When NaLiTa2O6 (R3) is calculated with DFT-r2SCAN, the ρ_calc is 7.16 g/cm³, the energy above the convex hull of competing phases is 20 meV per atom and the cohesive energy of the solid is 6.46 eV per atom.
When BaSmAuSe3 (Cmcm) is calculated with DFT-PBE, the ρ_calc is 7.16 g/cm³ and the energy above the convex hull of competing phases is 4 meV per atom.
We ran DFT-r2SCAN on PtRuSiS3 (#4) and found that its ρ_calc is 7.43 g/cm³, its energy above the convex hull of competing phases is 151 meV per atom and its cohesive energy of the solid is 4.87 eV per atom.
We ran r2SCAN+rVV10 on CaSnF4 (P4/nmm) and found that its ρ_calc is 4.52 g/cm³, its energy above the convex hull of competing phases is 91 meV per atom and its cohesive energy of the solid is 4.82 eV per atom.
We ran r2SCAN+U on MgV2F6 (P21) and found that its ρ_calc is 3.70 g/cm³.
When AgFeCl6 (P2/m) is calculated with r2SCAN+U, the ρ_calc is 3.09 g/cm³ and the energy above the convex hull of competing phases is 43 meV per atom.
We ran DFT-r2SCAN on Sr2CdWO6 (#148) and found that its ρ_calc is 6.89 g/cm³ and its cohesive energy of the solid is 5.59 eV per atom.
We ran DFT-r2SCAN on MnCo2Ga5 (P42/m) and found that its ρ_calc is 7.15 g/cm³, its cohesive energy of the solid is 3.54 eV per atom and its electronic DOS g(EF) is 0.373 per eV per atom.